DFT results

Q: What does DFT (r2SCAN) give for Zn4InHg3Al4 [No. 107]?
A: The mixing enthalpy with respect to P4/nmm ZnInAl and P4/nmm ZnHgAl is 3.161 meV/atom.

Task: estimate the DFT (r2SCAN) result for Mg5ZnSe2Te4 [No. 156] (remark: without LO-TO splitting).
Answer: highest-frequency Γ mode without LO–TO splitting 321 cm⁻¹

Q: What does DFT (r2SCAN) give for MgHg2Zn3O6 [No. 156]?
A: The density ρ is 7.403 g cm⁻³, the mean nearest-neighbour distance is 1.995 Å, the length of lattice vector a is 3.303 Å, the c lattice constant is 17.04 Å and the mean distance d_avg of the 4 nearest atoms from the O site is 2.072 Å.

Task: estimate the r2SCAN-L result for YLuF2Cl4 [No. 5].
Answer: theoretical bandgap energy 5.0 eV

Task: estimate the WC result for NaK3ZrSe4 [No. 215] (remark: doubtful).
Answer: harmonic average of the effective mass of holes over crystal directions 6.972 m_e

Q: What does PET-OMat-S+D3(BJ) (machine-learned potential) give for ordered Sn0.5GeSi1.5N4 [No. 166] (remark: without LO-TO splitting)?
A: The highest-frequency Γ mode without LO–TO splitting is 866 cm⁻¹.

Task: estimate the DFT (r2SCAN) result for Na4OBrI [No. 107] (remark: doubtful).
Answer: harmonic average of the effective mass of holes over crystal directions 2.454 m_e

Task: estimate the DFT-PBEsol result for Ga2Al3S8 [C2/m] (remark: without LO-TO splitting).
Answer: highest-frequency Γ mode without LO–TO splitting 415 cm⁻¹

Task: estimate the DFT (LDA) result for RbLi2As [Fm-3m].
Answer: CBM effective mass 0.14 m_e

Task: estimate the DFT-PBEsol result for ZrNbAl4 [No. 216] (-0.5% biaxial strain in the (001) plane) (remark: without LO-TO splitting).
Answer: highest-frequency Γ mode without LO–TO splitting 530 cm⁻¹

Q: What does HISS give for ZrVSe2Te2 [No. 156]?
A: The highest spin magnetic moment among all atomic sites is 1.942 Bohr magnetons.

Task: estimate the AM05 result for NaLi2F3 [No. 71].
Answer: CBM effective mass 0.67 m_e

Q: What does DFT (r2SCAN) give for ordered Hf0.5Zr0.5Al [No. 38]?
A: The density ρ is 6.996 g cm⁻³, the mean nearest-neighbour distance is 2.749 Å, the length of lattice vector a is 4.258 Å, the b lattice parameter is 3.327 Å, the c lattice constant is 10.85 Å and the mean distance d_avg of the 9 nearest atoms from the Al site is 2.853 Å.

Q: What does DFT-PBEsol give for Mg2CoAl3 [P63/mmc]?
A: The volume is 16 Å³/atom.

Q: What does BEEF-vdW give for NbRh [No. 123] (-0.8% biaxial strain in the (100) plane)?
A: The lowest ω_opt(Γ) (< 0 if imaginary) is 153.8 cm⁻¹.

Task: estimate the DFT (r2SCAN) result for FeCo2Ga [Fm-3m] (+1.6% biaxial strain in the (001) plane).
Answer: electronic density of states near the Fermi level (within about 0.2 eV) 0.442 states/eV per atom, mean Fermi velocity ⟨vF⟩ 4.558 10⁵ m/s, spin polarization ratio near the Fermi energy -16.98 %, highest spin magnetic moment among all atomic sites 2.974 Bohr magnetons, ΔE vs. the undeformed cell 4.834 meV/atom and average in-plane stress (tensile positive) 3.913 GPa